DFT results

formula  space group  system  theory  remark  electron effective mass m* [m0]  experiment
monoclinic CdGeI4  C2/m  -  DFT-LDA  doubtful  0.31  -
triclinic C4Br4S3  P-1  +1.5% biaxial strain parallel to (010)  rVV10  doubtful  1.58  -
cubic Zn3BeSe4  P-43m  uniaxially strained by +1.5% along [001]  HSE  -  0.16  -
rhombohedral ordered Hg0.25Zn0.75S0.5Se0.5  R3m  -  mBJ  -  0.20  -
rhombohedral Sr2AsBr  R-3m  -  GGA-PBEsol  doubtful  0.41  -
monoclinic LiKCsSb  P21/m  cell parameters taken from CsRbLiSb  HSE  -  0.20  -
NiAs-type BaO  P63/mmc  -1% biaxial strain in the (10-10) plane  r²SCAN  doubtful  0.56  unstrained BaO (phase not stated): electron mass = 0.59 m_e (600 K, Hall mobility)
triclinic C6H8B2O4  P-1  -  rVV10  -  1.61  -
cubic RhRb3H6  Fm-3m  6 GPa  GGA-PBEsol  -  0.55  -
Sc2InGa2N5  R3m  -  revTPSS  -  0.34  -
orthorhombic MgPb2Se3  Immm  -  GLLB-SC  -  0.23  -
LiPbBr3  Pm-3m  -  TASK  -  0.23  -